DFT results

O vacancy with 2 La in place of Zr and Hf beside it near the interface of orthorhombic Hf0.5Zr0.5O2(100) on amorphous SiO2, 0.7 Å from interface 1, on the orthorhombic Hf₀.₅Zr₀.₅O₂ side by DFT-r2SCAN (remark: one site in one model; shallow levels aren't counted) → stable charge across the gap of orthorhombic Hf0.5Zr0.5O2 0.00 e